Simulation summary

Compound, System, Method, Remark, Bader charge of the kicked Si (before the kick) [e], Mean Bader charge of the Si bonded to it (before the kick) [e]
F/Si(100) at a coverage of 1.7 nm⁻² (substrate initially bare with p(2×2) buckled dimers), "recoil ejection of SiF from the surface, center-of-mass impulse on SiF along the outward normal, with its Si atom 1.51 Å below the highest atom and 3 Si-Si bonds to the substrate, cell area 1.18 nm², T = 0 K", r2SCAN, Bader's method divides the host's own bonds unreliably, 0.85, 0.22